Calculated properties

HSE03 run on HfZrTiSSe5 (space group #1) (remark: doubtful: it includes the strain energy of another functional's geometry) finished: ΔH_mix relative to Hf2ZrSSe5 (Cm) and ZrTi2SSe5 (Cm) = 6.915 meV/atom